a-InGaZnO4 slab with 6.9 surface OH per nm², reaction [C4H9S]* + Hf(NMe2)4 → NMe2* + [C4H9S]Hf(NMe2)3 (Hf(NMe2)4 = tetrakis(dimethylamido)hafnium) at a full inhibitor layer of butanethiol (bound by BuSH + OH* → C4H9S* + H2O; 5.2 per nm²), 1.16 nm² cell by rev-vdW-DF2//r2SCAN+rVV10 (remark: not checked against measurements; one patch of a glass that a learned potential made; the separated products may be too high; the slab has a lower form) => E(separated products) − E(separated reactants) 1.06 eV
4-atom Ir cluster supported on α-cristobalite SiO2(101) with a single-silanol density of 4.9 nm⁻², lowest form found, unreacted with the surface by rev-vdW-DF2 (remark: the same calculation in r2SCAN+rVV10 missed its lab check; may include a change of the surface itself; rests on an intact structure that is metastable against reacting with the surface) => energy per atom to break the cluster up completely into isolated adatoms on the surface 2.67 eV, dissociation energy for loss of one atom as an isolated adatom 4.18 eV